* thallium copper silver sulfide (Tl₄CuAg₃S₄) (I-42m): WC (remark: doubtful: it includes the strain energy of another functional's geometry) excess enthalpy over a mechanical mixture of P4/nmm TlCuS and P4/nmm TlAgS 13.96 meV atom⁻¹